Task: estimate the r2SCAN+U result for Zn2CrV3O8 [R-3].
Answer: mean on site force constant (Zn) 167 N/m, mean on site force constant (Cr) 353 N/m, mean on site force constant (V) 312 N/m and mean on site force constant (O) 227 N/m

Task: estimate the DFT (r2SCAN) result for Na2Cu2Si4O11 [P-1].
Answer: mean on site force constant (Na) 55 N/m, mean on site force constant (Cu) 230 N/m, mean on site force constant (Si) 750 N/m and mean on site force constant (O) 344 N/m